Formula, Space group, Case, Theory, Remark, Result
added nitrogen atom in amorphous TaC, -, "single supercell, highest TS on the easiest percolation path, d(Ta) = 1.91, 1.98, 2.00 Å", DFT (r2SCAN), a learned potential made the glass, partial charge on nitrogen from Bader analysis -1.45 e; estimated partial volume per N atom 17.5 Å^3; largest displacement of any host atom (here C) 0.45 Å
cubic SrTiO3 (Pm-3m) with a 3.7% La fraction on the Sr sublattice (6.2×10²⁰ cm⁻³), -, "without spin-orbit coupling, periodic arrangement of neutral dopant atoms, undoped bulk r2SCAN cell dimensions", TASK on r2SCAN geometries, not checked against measurements; forms that distort the whole host were lower, "VBM energy of the doped crystal relative to the pristine VBM, after alignment at the host cores -0.037 eV; valence-band-edge spectral weight after doping 100 %; La character of the VBM 0.1 %; host-core-aligned shift of the conduction band minimum (CBM) with doping 0.042 eV; spectral weight retained by the conduction band edge 100 %; lanthanum character of the conduction band edge 0.1 %"
GaN, -, "Li_Ga-Sc_Ga pair, μ_tot(q = -1) = 1 μB, μ_tot(q = -2) = 0 μB", DFT (r2SCAN), "from an extrapolated curve; such barriers missed their lab check, and real ones can be far lower", "electron capture barrier from Marcus theory (initial charge state -1) 1.06 eV; classical h⁺ capture barrier (CCD curve crossing, q_initial = -2) 0.17 eV; activation barrier for capture of a hole at charge -2, Marcus model 0.06 eV"
amorphous indium-gallium oxide (3:1 In:Ga), -, "O atom (bonded to 3 In and 1 Ga; 3.08 Å from the defect) at interstitial H (charge -1; as H on metal; nearest metals In at 1.8 Å, In at 2.3 Å, Ga at 2.4 Å, Ga at 2.6 Å and Ga at 2.9 Å)", HSE06 on r2SCAN geometries, such values missed their lab check; a learned potential made the glass; it may ionize in a larger cell; usually not the lowest form at this charge, ¹⁷O quadrupolar coupling constant C_Q -2.51 MHz
gas-phase dissociative electron attachment e⁻ + PtCp(OH) → PtCp⁻ + OH, -, -, CCSD(T)//ωB97X-D3(BJ), not checked against measurements, thermochemical threshold at 0 K 2.39 eV
GaAlSb2, "P-4m2, #115", "point defect Cr_Al, alloy with ordered site occupancies", r2SCAN+rVV10 with HSE06 band edges, "spin-orbit coupling matters here, and is left out; less sure for a partly filled d or f shell; this method missed its lab check", acceptor level (0/-1) above E_v 0.60 eV; acceptor level (0/-1) below E_c 0.49 eV
amorphous gallium-zinc oxide (5:1 Ga:Zn), -, "O atom (bonded to 3 Ga; 3.50 Å from the defect) at interstitial H (charge +1; as a hydroxyl; nearest metals Ga at 2.5 Å, Ga at 2.5 Å, Ga at 2.8 Å, Zn at 3.1 Å and Zn at 3.3 Å)", DFT (r2SCAN), "not checked against measurements; a learned potential made the glass; without the cell's charged background, about 0.2 eV higher per unit of positive charge; with the core hole its sign may differ", "initial-state O 1s core-level binding energy shift relative to the O average in the defect-free film 0.33 eV; O 1s binding energy shift in the initial-state approximation, relative to the same atom without the defect 0.08 eV"
ferroelectric o-phase (Pca21) Hf0.5Zr0.5O2 (001) layer between two grounded Ti-terminated TiN (111) contacts, -, "8 cation planes thick, ordered alloy, rock-salt TiN strained to fit the film, abrupt single-domain model, polarization counted from cubic fluorite, with Pt in place of the metal of the electrode's first plane at its top interface, at the bottom electrode", TASK on r2SCAN+rVV10 geometries, the same calculation in r2SCAN+rVV10 missed its lab check; an electrode reconstructed; includes any change in the interface's bonding, change in electron barrier height on polarisation reversal (pointing away from the electrode minus towards it) 0.66 eV
insertion reaction Sn(CH3)4 + SiF2 → Sn(SiF2CH3)(CH3)3 in the gas phase, -, -, transition-state theory with Eckart tunneling on PBE0-D3(BJ)//ωB97X-D3(BJ), the same calculation in ωB97M-V missed its lab check on rates; may be far slower at low pressure, log10 k_HPL at 100 °C (k in cm³/molecule/s) -23.1; log10 k_HPL at 200 °C (k in cm³/molecule/s) -21.3; log10 k_HPL at 300 °C (k in cm³/molecule/s) -20.0; log10 k_HPL at 400 °C (k in cm³/molecule/s) -19.1
diamond cubic Si, Fd-3m, "Be on Si's site, charge -1, spin 1/2, about Cs symmetry, nucleus: Si with 1 Be at 2.21 Å and 3 Si at 2.35 to 2.38 Å, 3.64 Å from the atom with the most spin, mean of 2 alike", PBEsol on HSE06 geometries, probably depends on the cell's size; the isotropic part lacks core polarization, A_iso(²⁹Si) -6.50 MHz; ²⁹Si anisotropic HFCC A_aniso (A∥ = A_iso + 2A_aniso) -2.89 MHz
adsorbed In monomer at a type-B step (triangular microfacet) on Pt(111), -, -, RPBE, -, "adsorption energy difference between the foot of the step and the terrace (step minus terrace, negative if the step is favored) -0.369 eV"
conversion of [Cu(H2O)6]²⁺ to [Cu(C6H15NO3)(H2O)]²⁺ in water with uptake of one C6H15NO3 and loss of 5 H2O, -, "ligand, in any protonation state: triethanolamine", ωB97M-V/SMD//B3LYP-D4 with no outer waters, this method missed its lab check; the method's mean absolute error on like measurements is 9.3 log units; a structure keeps a stray imaginary mode, log stability constant (log₁₀ K) at 25 °C 14.2; standard Gibbs free energy of reaction at 25 °C -81.1 kJ/mol
step with initial state cyclo[C(CH)CHCHCHCH]* and final state CHCHCHCHCCH* on Ir (100), -, -, r2SCAN+rVV10//rev-vdW-DF2, not checked against measurements, ΔE of reaction with adsorbates at infinite separation -0.49 eV
decomposition of adsorbed CCHCHCC to adsorbed CCHCHC and adsorbed atomic carbon on Al/Ru-terminated RuAl(110), -, -, rev-vdW-DF2, this method missed its lab check, activation barrier relative to the adsorbed reactant 1.22 eV
wet-chemical oxidation of the Ge–Ge bond in the germanium model GeH2(GeH3)-GeH3 with aqueous H2O2 as the oxidant, -, "1 extra explicit H2O, 1 M etchant, one-step oxidation", ωB97M-V/SMD//B3LYP-D4, this method missed its lab check; the change with temperature is unreliable; ωB97M-V's barriers for Ge and SiGe are far above those from measured etch rates, "overall free-energy barrier ΔG‡ (80 °C, largest climb from the reactants or any earlier minimum) 190.6 kJ/mol; log10 of the per-bond transition state theory rate in s⁻¹ at 80 °C in 1 M etchant -15.3"
cubic CaF2, -, "point defect H_i, charge -1, Oh symmetry, atom: the defect's H, with 8 F and 4 Ca as neighbours", DFT (r2SCAN), -, maximum eigenvalue of the atom's 3×3 on-site Hessian block (all other atoms frozen) 3.31 eV/Å²; on-site force constant along the intermediate principal axis (all other atoms fixed) 3.24 eV/Å²; smallest eigenvalue of the on-site force-constant matrix with all other atoms held fixed 3.20 eV/Å²; decrease in harmonic zero-point energy on replacing hydrogen with deuterium 50 meV
amorphous Si3N4 with 4.3 NH2 and 4.3 NH per nm², -, "Si atom (in a molecule with no bond to the surface; bonded to 2 N and 2 C) of intact adsorbed SiMe2(NMe2)2, coverage 0.86 per nm²", PBEsol ΔSCF on r2SCAN+rVV10 geometries, "not checked against measurements; one small patch, and a learned potential made the glass; the surface is metastable, as it has a lower form", Si 2p3/2 core-level shift (CLS) referenced to Si with 2 N and 2 C bonded neighbours in an isolated SiMe2(NMe2)2 molecule -0.62 eV
clean m-HfO2(001), -, "surface O atom (bonded to 2 Hf, and to Al of the adsorbate; 0.1 Å below the adsorbate-free surface's top heavy atom; one of 2 alike) beside intact adsorbed AlCl3, coverage 0.95 × 10¹⁴ cm⁻²", PBEsol ΔSCF on r2SCAN+rVV10 geometries, "its lab check passed, but had no case like this; the surface is metastable, as it has a lower form; at best metastable, as a reacted form is lower", "O 1s core-level binding energy (CLBE, from the surface's pre-adsorption vacuum level, aligned to one measured peak) 535.93 eV; O 1s CLS relative to the substrate component -0.25 eV"
"AlN(10-10), with one NH2 on each top Al and one H on each top N", -, "reaction N-AlMeCl* + NH2 → N-AlMe(NH2)* + Cl (ligand's substitution by a radical; following N-H* + AlMe2Cl → N-AlMeCl* + CH4; the grafted Al is bonded to one N and one NH2 of the surface), 0.93 nm² cell", r2SCAN+rVV10, -, zero-point correction to the barrier height measured from the adsorbed reactants 0.13 eV; change in zero-point energy from the separated reactants to the transition state 0.16 eV; change in zero-point energy from isolated reactants to isolated products 0.15 eV
monoclinic (P21/c) ZrO2 with Y on 3.12% of cation sites and H on 1.56% of anion sites, -, "fully relaxed, single Zr31YO63H SQS", DFT (LDA), not checked against measurements, "shortest axis of the pseudocubic unit cell 5.096 Å; median of the three pseudocubic lattice parameters 5.181 Å; max(a_pc, b_pc, c_pc) 5.251 Å"
HfZrO4, P-1, "Br on O's site, an ordered alloy, on the 2i site with 1 Hf + 2 Zr + 1 O neighbours at a mean 2.20 Å, with the pure elements as reservoirs", hybrid DFT (HSE06), not checked against measurements, "formation energy (charge +3, Fermi level at VBM) 0.64 eV"
"H-terminated diamond(100)-(2×1), one H per dimer atom", -, "etch step (*C)2(*CH)CH + H2O(g) → (*C)2CH(OH) + *CH2 (H2O breaking the C-C dimer bond), A_cell = 1.01 nm²", HSE06-D3(BJ)//r2SCAN+rVV10 with a ωB97M-V cluster correction, not checked against measurements, energy of adsorption before reaction (negative = favourable) -0.12 eV; ΔE_rxn from isolated reactants to product 1.68 eV
surface reaction CH3CH2OH_ads → CH3CH2O_ads + H_ads on Mo(110) with 1.8 × 10¹⁴ cm⁻² of preadsorbed CH2CHCHCH2, -, slab cell with a surface area of 1.12 nm², optB88-vdW//rev-vdW-DF2, not checked against measurements; the layer has a lower arrangement that the search missed, ΔE of reaction with adsorbates at infinite separation -1.68 eV
gas-phase dissociation InMe2(tBu) → InMe(tBu) + CH3, -, -, CCSD(T)//ωB97X-D3(BJ), not checked against measurements, D_0 2.64 eV
sixfold-coordinated site on the α-AlF3 (01-12) surface, -, "reaction Al* + 3 F* + 3 SiI4(g) → Al vacancy + AlI3(g) + 3 SiFI3(g) at a top Al atom (originally bonded to 6 F), 1.92 nm² slab cell", ωB97M-V//r2SCAN+rVV10, r2SCAN+rVV10 missed its lab check on which materials etch, total reaction energy per atom removed 4.77 eV
CH2CHCHCCH2 adsorbed on Al/Cu-terminated η2-CuAl(001) (axes b < c < a), -, -, rev-vdW-DF2, this method missed its lab check on binding energies, harmonic Gibbs free energy of adsorption at 10 Pa and 200 °C -1.08 eV; harmonic Gibbs free energy of adsorption at 10 Pa and 300 °C -0.77 eV; harmonic Gibbs free energy of adsorption at 10 Pa and 400 °C -0.47 eV
Al(dmap)(CH3)2 adsorbed on Al-terminated Ni2Al3(10-11), -, dmap: 1-dimethylamino-2-propoxide, RPBE//rev-vdW-DF2, the same calculation in rev-vdW-DF2 missed its lab check, "E_ads (negative if bound) -0.26 eV; formation energy (reference states: Al(s), CH4(g), H2O(g), NH3(g), H2(g)) 5.54 eV"
TiSi2, Fddd, "Y migration by the vacancy mechanism, on Ti's site, paired with a vacancy of Ti, axes a < b < c, rich limits set by the pure elements or spontaneous vacancies, ignoring other compounds", PBEsol on r2SCAN geometries, the same calculation in r2SCAN missed its lab check; an upper bound; diffusion in real samples may be far faster, "activation energy of diffusion with equilibrium vacancies, Ti-rich 7.94 eV; activation energy of diffusion with equilibrium vacancies, Si-rich 5.93 eV"
"free-standing ZrO2 slab (parent phase: polar orthorhombic Pca21, orientation: (011), cation layers: 10)", -, "without surface passivation, polar axis along [001]", r2SCAN+rVV10, not checked against measurements; it may have no barrier to the lower form; only metastable, interlayer spacing between cation layers 1 and 2 (numbered from the positively polarized surface) 1.763 Å; interlayer spacing between cation layers 2 and 3 (numbered from the positively polarized surface) 1.764 Å; interlayer spacing between cation layers 3 and 4 (numbered from the positively polarized surface) 1.795 Å; interlayer spacing between cation layers 4 and 5 (numbered from the positively polarized surface) 1.835 Å; interlayer spacing between cation layers 5 and 6 (numbered from the positively polarized surface) 1.779 Å; interlayer spacing between cation layers 6 and 7 (numbered from the positively polarized surface) 1.875 Å
gaseous TaCl5(NH3), -, name: amminepentachlorotantalum, CCSD(T)//ωB97X-D3(BJ), not checked against measurements, vertical ionization potential 10.61 eV; IE_ad 9.86 eV; electron affinity (vertical) 1.98 eV; adiabatic electron affinity 2.29 eV; vertical photodetachment energy of the anion 2.52 eV
"sphalerite-structure ZnS(110), one H2S for every top Zn, with one third split into SH plus H", -, "etch step *Zn + *SH + HCl(g) + H2O(g) → *Zn-Cl + H2O(g) + H2S(g) (HCl turning SH into H2S, with H2O as the proton's relay), 1.22 nm² slab cell", r2SCAN+rVV10, the reference surface relaxed to a lower form, Zn–Cl interatomic distance in the final state for the intended bonding pair 4.49 Å
reaction Ta((CH3)3CN)(HN(CH3)2)(N(CH3)2)N* → Ta((CH3)3CN)(N(CH3)2)N* + HN(CH3)2* on N-terminated ε-TaN(10-11), -, -, harmonic transition-state theory on r2SCAN+rVV10//rev-vdW-DF2, the same calculation in rev-vdW-DF2 missed its lab check on barriers, log10 of the rate constant of the forward reaction in s⁻¹ at 200 °C 5.6; log10 of the rate constant of the forward reaction in s⁻¹ at 300 °C 7.3; log10 of the rate constant of the forward reaction in s⁻¹ at 400 °C 8.6; base-10 logarithm of the per-site reverse rate constant in s⁻¹ at 300 °C and unit coverages -2.0